DFT results

formula, symmetry, system, expt., method, remark, result
Ti3GeN, Cmcm, -, -, DFT (r2SCAN), -, compression modulus 180 GPa
CoPt5, P4/mmm, -, -, DFT (r2SCAN), -, volume 14.7 Å³/atom
Na3SbSe3, P213, As substituting for Se (AsSe), -, "r²SCAN+rVV10, against HSE06's band edges", -, "trap depth of the deepest defect level, relative to the nearest band edge 1.15 eV; donor ionization energy ΔED from the conduction band edge 1.88 eV; dopant acceptor level above the VBM 1.15 eV"
Sr5Sn2P6, Pbam, -, -, hybrid DFT (HSE06), -, heat of formation -0.96 eV/atom
Rb2MoS4 (dirubidium tetrathiomolybdate), Pnma, -, -, r²SCANh, -, calculated smallest direct gap 2.38 eV; calculated band gap with SOC 2.38 eV; D_calc 3.05 g/cm3; E_compound − E_competing phases -60 meV per atom
CeAg3Te3, R-3, -, -, r²SCAN+rVV10, -, modulus of rigidity 14 GPa; elastic modulus 37 GPa
ordered AgGa0.5Al0.5Se2, I-4, -, -, DFT (r2SCAN), -, D_calc 5.27 g/cm3; E_compound − E_competing phases 1 meV per atom; cohesive energy per atom 3.42 eV/atom
MgAl2SnN4, I-42m, -, -, DFT (r2SCAN), -, net spin moment 0.00 Bohr magnetons per atom
RbCrF6, R-3, -, -, hybrid DFT (HSE06), -, calculated smallest direct gap 2.95 eV; calculated band gap with SOC 2.93 eV
NdVO3, P21/m, -, -, r²SCAN+U, -, E_f(V_O) at the surface 5.59 eV
ordered CdGeAs0.5P1.5, C2, -, -, "HSE06 with spin-orbit coupling where it matters, averaged at 300 K, over all directions", -, average effective mass of holes with the HSE06 hybrid functional 0.31 m_e
Li6Mn15O32, P-1, -, -, "a search for hops corrected in HSE06 (with a learned potential, which alone relaxed some or all structures)", -, O vacancy migration barrier along the lowest-energy path (HSE06) 2.09 eV
BaTiO3 (barium metatitanate), Amm2, Ni in an interstitial position (Ni_i), -, the study of a defect in HSE06 (with r²SCAN's lattice and size correction), -, "deepest defect energy level above the VBM or below the CBM, whichever is closer (DFT-HSE06) 1.12 eV"
AuI3 (auric iodide), P21/c, -, -, r²SCAN+rVV10, -, D_calc 6.47 g/cm3; E_compound − E_competing phases -22 meV per atom; cohesive energy per atom 2.09 eV/atom
(010)-oriented Li2ZnSiS4 surface, Pc, -, -, r²SCAN+rVV10, -, electron affinity Eea calculated with a semilocal XC functional 2.63 eV; semi-local DFT ionization potential (IP) 6.57 eV
Ba4AsBr5, Immm, "neutral vacancy on the Br sublattice (VBr), Br-rich regime", -, r²SCAN+rVV10, -, E_form 4.18 eV
Ba5Nb5O17, Immm, -, -, DFT-PBEsol, -, calculated VBM–CBM gap 0.00 eV
CsNa3Li12Si4O16, I4/m, (101) surface, -, DFT (r2SCAN), may be polar, surface energy 0.80 J/m²
Hf5GaSb3, P63/mcm, -, "density 12.398 g/cm³ (hexagonal, X-ray density)", DFT (r2SCAN), -, D_calc 11.99 g/cm3; E_compound − E_competing phases -8 meV per atom; cohesive energy per atom 5.32 eV/atom; Fermi-level density of states 0.35 per eV per atom
N6S5 (pentasulfur hexanitride), C2/c, -, -, G₀W₀@r²SCAN, -, minimum vertical band gap from one-shot GW with spin-orbit coupling 4.18 eV; lowest direct bandgap relative to the fundamental bandgap (one-shot GW with spin-orbit interaction) 0.11 eV
(10-10)-oriented six-layer hexagonal barium ruthenium trioxide surface, -, -, -, DFT (r2SCAN), -, vacuum work function 3.29 eV
TmBi3Nb12O36, Cm, without spin polarization, -, r²SCANh, -, heat of formation -2.74 eV/atom
Ag2PbHgTe2Se2, C2, -, -, HSE06+D3, -, calculated VBM–CBM gap 0.14 eV
BaPt2, Fd-3m, "(100) surface, slab: large", -, RPBE, -, Ead of H using RPBE -0.648 eV